Computed values

1. NaBi6O4(AsO4)4 (space group P-1): r2SCAN mean Bader charge (Na) 0.90 e, mean Bader charge (Bi) 2.06 e, mean Bader charge (As) 2.80 e, mean Bader charge (O) -1.22 e
2. Ca3PtSn3 (space group C2/m): r2SCAN mean Bader charge (Ca) 1.38 e, mean Bader charge (Pt) -1.59 e, mean Bader charge (Sn) -0.85 e
3. Mg6GaBi (space group Amm2): r2SCAN mean Bader charge (Mg) 1.13 e, mean Bader charge (Ga) -2.32 e, mean Bader charge (Bi) -2.34 e
4. La3OsO8 (space group P-1): r2SCAN mean Bader charge (La) 2.18 e, mean Bader charge (Os) 2.75 e, mean Bader charge (O) -1.16 e
5. Mg6In5Ga (space group Cmmm): r2SCAN mean Bader charge (Mg) 1.45 e, mean Bader charge (In) -1.45 e, mean Bader charge (Ga) -1.42 e
6. Na2TmWO4(PO4) (space group Ibca): r2SCAN mean Bader charge (Na) 0.91 e, mean Bader charge (Tm) 2.29 e, mean Bader charge (W) 2.94 e, mean Bader charge (P) 3.88 e, mean Bader charge (O) -1.37 e
7. W3Mo (space group R-3m): r2SCAN mean Bader charge (W) -0.05 e, mean Bader charge (Mo) 0.16 e
8. AuSn4Se2S (space group P2/m): r²SCAN+rVV10 mean Bader charge (Au) -0.90 e, mean Bader charge (Sn) 0.91 e, mean Bader charge (Se) -0.84 e, mean Bader charge (S) -1.04 e
9. Cm4O3Br4 (space group Pmm2): r²SCAN+rVV10 mean Bader charge (Cm) 1.75 e, mean Bader charge (O) -1.33 e, mean Bader charge (Br) -0.73 e
10. ScMo2B2 (space group P4/mbm): r2SCAN mean Bader charge (Sc) 1.37 e, mean Bader charge (Mo) 0.33 e, mean Bader charge (B) -1.02 e
11. La2Co2Ga2C (space group C2/m): r2SCAN mean Bader charge (La) 1.51 e, mean Bader charge (Co) -0.31 e, mean Bader charge (Ga) -0.56 e, mean Bader charge (C) -1.28 e
12. La2RuIrGe4 (space group Amm2): r2SCAN mean Bader charge (La) 1.58 e, mean Bader charge (Ru) -0.81 e, mean Bader charge (Ir) -1.26 e, mean Bader charge (Ge) -0.27 e